First-principles data

Task: estimate the PBEsol result for a (100) slab of BaCo2Ge2 in I4/mmm, No. 139 (7.9 Å thin film).
Answer: surface energy 1.09 J/m2

Q: What does BLYP give for Sc4CSeS2 in I4/mmm, No. 139?
A: The density of states within about 0.4 eV of the Fermi level is 0.394 states/eV per atom.